DFT results

HSE06 hybrid DFT gives RbNaMgO2 (C2/c) a calculated direct gap Eg,dir of 4.223 eV.

r2SCAN meta-GGA gives a neutral oxygen interstitial in BiRhBaO6 (P312, No. 149) (27-atom cell, from the pure elements) a ΔEf of 0.7 eV.

DFT (PBEsol) gives MnIr3Al2 (P-3m1) a second-order elastic constant C13 of 143.2 GPa, a second-order elastic constant C33 of 453.7 GPa, a second-order elastic constant C44 of 108.1 GPa, a highest spin magnetic moment among all atomic sites of 3.411 μ_B, a Poisson's ratio (Hill) of 0.292 and a polycrystalline longitudinal sound velocity of 5.374 km s⁻¹.

r2SCAN meta-GGA gives Al5TaTi4 (P2/m, No. 10) a cell volume per atom of 16 A^3/atom.

PET-OMat-S (machine-learned potential) predicts that the (0001) surface of Ni3Co4 (P63/m, No. 176) (9.9 Å film) has an E_surf of 2.1 J/m².

HSEsol gives the (11-20) surface of Pb3Sn2Se2Te3 (R3m) (6.6 Å film) an electron affinity (EA) of 3.9 eV.

r2SCAN meta-GGA predicts that Fe substituting for Sn in Sc2TiSnN (P4/mmm) (12.5% Fe) has a spin polarization near the Fermi level of -2.08 % and a highest spin magnetic moment among all atomic sites of 2.801 μ_B.

r2SCAN meta-GGA gives AuBa2 (Fd-3m, No. 227) a lattice parameter a of 13.44 angstrom, a crystallographic density Dx of 5.162 g/cm3, a mean nearest-neighbour distance of 3.268 angstrom and a smallest interatomic separation of 3.268 angstrom.

r2SCAN meta-GGA predicts that the (110) surface of GaGe2Bi (I-42d) (4.2 Å film) has a mean nearest-neighbour distance of 2.684 angstrom, an extent of the slab's atomic coordinates along the surface normal of 3.051 angstrom and a smallest interatomic separation of 2.640 angstrom.

DFT (PBEsol) gives a neutral rhodium vacancy in a sheet of RhTeBr (36-atom cell) a distance between the outermost atomic planes of 5.043 angstrom, a mean radial shift ⟨Δr⟩ of the defect's first neighbours (negative if inward) of 0.029 angstrom and a max. displacement of host atoms of 0.183 angstrom.

HSE06 hybrid DFT predicts that scandium on the zirconium site in C49 ZrSi2 (25% Sc) (remark: doubtful: the average over energy may be far from the value at the Fermi level itself, and can even change the other way) has a density of electronic states g(E) within roughly 0.4 eV on either side of the Fermi level of 0.156 states/eV per atom.

r2SCAN meta-GGA predicts that niobium on the scandium site in SnZrScC (P-3m1, No. 164) (1 in 8) has a lattice parameter a of 3.369 angstrom, a c lattice constant of 14.61 angstrom, an average distance from the impurity site to the 3 nearest atoms of 2.150 angstrom and a change in cell volume per atom of -1.188 %.

PET-OMat-S (machine-learned potential) gives lithium on the sodium site in double perovskite RuLa2NaO6 (1 in 4) (remark: not the ground state) a substitution energy E_sub of -0.6 eV.

r2SCAN+SOC predicts that gallium on the aluminum site in L21 AlCu2Ti (1 in 8) has a density of electronic states g(E) within roughly 0.4 eV on either side of the Fermi level of 0.421 states/eV per atom.

r2SCAN meta-GGA gives the (100) surface of NbVO4 (P-421m, No. 113) (9.4 Å film) an ionization potential of 5.6 eV.

vdW-DF-C09 gives magnesium on the indium site (site 1 of 3) in Al2In5Sb7 (P1, No. 1) (1 in 10) a calculated largest Eg near the Fermi energy of 0.233 eV and a calculated occupied-unoccupied gap of 0.000 eV.

DFT (PBEsol) predicts that the (001) surface of MoPt2 (Immm) (16.5 Å film) has a workfunction of 5.5 eV.

TASK predicts that the (100) surface of Zn2CdSeTe2 (I-4m2, No. 119) (10.7 Å film) has an electron affinity (EA) of 3.0 eV.

HSEsol predicts that yttrium on the zirconium site in InIr2Zr (P4/mmm, No. 123) (1 in 8) has a density of electronic states g(E) within roughly 0.4 eV on either side of the Fermi level of 0.275 states/eV per atom.

DFT (PBEsol) gives MoCoSi (F-43m) (remark: doubtful: the average over energy may be far from the value at the Fermi level itself, and can even change the other way) a density of electronic states g(E) within roughly 0.4 eV on either side of the Fermi level of 1.219 states/eV per atom.

PET-MAD-S 1.6 (machine-learned potential) gives SnAg4 (I4/m, No. 87) a lowest optical-branch frequency at the BZ center (negative for an imaginary mode) of 72.78 cm⁻¹.

r2SCAN meta-GGA predicts that AlNbTiN (P-6m2, No. 187) has a density of electronic states g(E) within roughly 0.4 eV on either side of the Fermi level of 0.429 states/eV per atom.

HSE06 hybrid DFT predicts that hafnium on the niobium site in NbAsO5 (P4/n, No. 85) (1 in 4) has a calculated largest Eg near the Fermi energy of 3.063 eV, a calculated occupied-unoccupied gap of 1.870 eV, a M_tot per cell of 1 μ_B and a highest spin magnetic moment among all atomic sites of 0.710 μ_B.

r2SCAN meta-GGA gives a neutral Pt-on-Mn antisite in TaMnPt2 (P4/mmm) (32-atom cell) a density of electronic states g(E) within roughly 0.4 eV on either side of the Fermi level of 0.426 states/eV per atom, a spin polarization near the Fermi level of -41.62 %, a M_tot per cell of 12.87 μ_B and a highest spin magnetic moment among all atomic sites of 3.195 μ_B.

r2SCAN+D4 predicts that Ga6PAs5 (C2, No. 5) (remark: doubtful: it includes the strain energy of another functional's geometry) has a heat of formation of -0.5 eV/atom.

mBEEF predicts that AgCeGe (P63mc, No. 186) has a magnetic moment per atom of 0.3 μB per atom.

SevenNet-0 (machine-learned potential) gives nickel on the platinum site (8-fold site) in Pt3HfY2Si4 (P-4m2, No. 115) (1 in 9) a substitution energy E_sub of 1.3 eV.

r2SCAN+D3(BJ) gives a neutral Se vacancy (site 2 of 4) in TiPt3Se8 (P-3m1) (36-atom cell) (remark: doubtful: the average over energy may be far from the value at the Fermi level itself, and can even change the other way) a density of electronic states g(E) within roughly 0.4 eV on either side of the Fermi level of 0.290 states/eV per atom.

optB88-vdW predicts that Br substituting for O (site 1 of 2) in NiB2O4 (C2/c) (6.25% Br) (remark: not the ground state) has a M_tot per cell of 7 μ_B and a highest spin magnetic moment among all atomic sites of 1.597 μ_B.

SevenNet-0+D3(BJ) (machine-learned potential) gives a neutral iodine vacancy (5-fold site) in SnLi2I4 (P-1, No. 2) (35-atom cell, from the pure elements) a ΔEf of 1.8 eV.

HSE06 hybrid DFT predicts that the (110) surface of Pd3CoFe2 (P4/mmm, No. 123) (11.2 Å film) has a magnetic moment per atom of 1.6 μB per atom.

rev-vdW-DF2 predicts that Bi2Sc2Se4TeS (C2/m, No. 12) has a heat of formation of -1.0 eV/atom.